[hybrid DFT (HSE06)] In₅GaP₄As₂ (space group Cm): formation energy = -0.35 eV/atom